Simulation summary

ZnMg$_{4}$O$_{5}$ (space group I4/m, No. 87), neutral vacant Mg site, simulation box of 40 atoms by DFT (PBEsol) (remark: doubtful: the moment doesn't fit the electron count, so bands are partly filled on this k-mesh) => total spin magnetic moment of the cell 0.963 Bohr magnetons, largest on-site spin moment 0.149 Bohr magnetons
Al$_{2}$PAs (space group Pmn2$_{1}$, No. 31), neutral vacant Al site (next to 3 As and 1 P), simulation box of 32 atoms by DFT (PBEsol) (remark: doubtful: the moment doesn't fit the electron count, so bands are partly filled on this k-mesh) => total spin magnetic moment of the cell 1.667 Bohr magnetons, largest on-site spin moment 0.154 Bohr magnetons
BaSr3F8 (space group Pm-3m), neutral H interstitial, 24-atom cell by BLYP => total spin magnetic moment of the cell 1 Bohr magnetons, largest on-site spin moment 0.375 Bohr magnetons
ZnS (space group R3m, No. 160), P substitutional on S (site 1 of 4), substitution level 1/16 by DFT (PBE) (remark: doubtful: the moment doesn't fit the electron count, so bands are partly filled on this k-mesh) => total spin magnetic moment of the cell 0.556 Bohr magnetons, largest on-site spin moment 0.124 Bohr magnetons
Bi$_{4}$O$_{4}$Cl$_{3}$Br (space group Amm2, No. 38), neutral Br interstitial, simulation box of 24 atoms by PBE+D3(BJ) (remark: doubtful) => total spin magnetic moment of the cell 0.334 Bohr magnetons, largest on-site spin moment 0.101 Bohr magnetons
Ge$_{3}$Si$_{7}$ (space group Cm, No. 8), neutral interstitial F atom, simulation box of 30 atoms by DFT-LDA (remark: doubtful) => total spin magnetic moment of the cell 0.000 Bohr magnetons, largest on-site spin moment 0.000 Bohr magnetons
CrF$_{3}$ (space group R$\bar{3}$c, No. 167), neutral Cr interstitial, simulation box of 32 atoms by DFT (PBEsol) => total spin magnetic moment of the cell 30 Bohr magnetons, largest on-site spin moment 3.086 Bohr magnetons
CdNaP (space group P6$_{3}$mc, No. 186), neutral P interstitial, simulation box of 24 atoms by DFT (r2SCAN) => total spin magnetic moment of the cell 1 Bohr magnetons, largest on-site spin moment 0.173 Bohr magnetons